DFT results

## GaAl6BN8 in P3m1
PET-OMat-S (machine-learned potential) results
G_Hill: 80.28 GPa
Young's modulus E in the Hill approximation: 211.9 GPa
elastic constant C11: 295.5 GPa
elastic constant C12: 194.3 GPa
elastic constant C13: 95.13 GPa
elastic constant C33: 405.1 GPa

## Nb3VS8 (niobium vanadium sulfide) in #187
SCAN+rVV10 results
remark: doubtful
volume: 19.0 Å^3/atom

## TiMoTaC3 (titanium molybdenum tantalum carbide) in #156, P = 8 GPa
DFT-PBEsol results
calculated E_gap: 0.00 eV

## BaCoNi3O8 (barium cobalt nickel oxide) in #166, constrained to the CaCoNi3O8 lattice
DFT-PBEsol results
net magnetization: 0.07 μ_B/atom